Calculated properties

## MgCaF₄ (space group I4₁md)
PBE0 results
isotropic shear modulus μ (Hill approximation): 28.43 GPa
polycrystalline Young's modulus (Hill): 76.03 GPa
mixing enthalpy with respect to P42/mnm MgF₂ and P42/mnm CaF₂: 36.38 meV per atom
Poisson's ratio (Voigt–Reuss–Hill average): 0.337
longitudinal sound speed in the polycrystalline material: 6.326 km s⁻¹
transverse acoustic velocity v_T in polycrystalline form: 3.135 km s⁻¹

## MgCdS2 (space group Pna21), (010) surface, 8.1 Å film
r2SCAN results
VBM depth below vacuum: 6.65 eV

## Al₂Zn₂Ca, (100) film, thickness ≈ 8 Å, Ga substituted for the outermost Al
HSE06 results
computed E_gap: 0.00 eV

## Cr₂Hf₄CN₅ (space group P-3m1), neutral Hf vacancy (next to 3 C and 3 N), 48-atom simulation cell, with respect to the elemental phases
OFR2 results
remark: doubtful: it includes the strain energy of another functional's geometry
defect formation energy: 4.50 eV

## Pd₈Nb(100) surface (space group I4/mmm), 8.2 Å thick
PBEsol results
electron work function: 4.87 eV

## KBS2 (space group R-3c)
HSE06 results
computed smallest direct gap: 3.852 eV

## CoNbTa(110) surface (space group Fmmm), 4.3 Å thick
HSE06 results
computed E_gap: 0.00 eV

## Ta₃CSe₃ (space group R-3), sheet, layer count 1
r2SCAN+D3(BJ) results
average nearest-neighbor distance: 2.345 angstrom
thickness d from the bottommost to the topmost atom: 5.908 angstrom
a: 5.701 angstrom

## Y2PdAuAl4 (space group Amm2), (010) surface, 8.7 Å film
HSE06 results
electron work function: 4.05 eV

## Cu₃KRb₂AsP (space group R3m)
MS1 results
formation enthalpy: -0.28 eV/atom

## CsCl-type InY, Zr incorporated on the Y sublattice, site fraction 1/16
HSE06 results
near-Fermi-level density of states (DOS, window half-width ≈ 0.4 eV): 0.482 states/eV per atom

## Mo₄BSi(101) surface (space group P4/mcc), 7.4 Å thick
optPBE-vdW results
near-Fermi-level density of states (DOS, window half-width ≈ 0.2 eV): 0.673 states/eV per atom

## Mo₂SSeTe₂, Cl incorporated on the Se sublattice in a sheet, site fraction 1/6
HSE06 results
computed widest band gap in the vicinity of the Fermi level: 1.416 eV
computed ε(lowest unoccupied) − ε(highest occupied): 0.000 eV

## Ga₃BaSi (space group I4mm), neutral Ga vacancy (5-fold site), 45 atoms/cell
HSE12s results
near-Fermi-level density of states (DOS, window half-width ≈ 0.4 eV): 0.241 states/eV per atom

## W₃Ta₃C₂N₄ (space group P3m1), neutral C vacancy (next to 6 W), 48 atoms/cell
PBEsol results
near-Fermi-level density of states (DOS, window half-width ≈ 0.4 eV): 0.231 states/eV per atom

## NiO₂, S incorporated on the O sublattice in a sheet, site fraction 1/24
PBEsol results
energy of substitution: 1.05 eV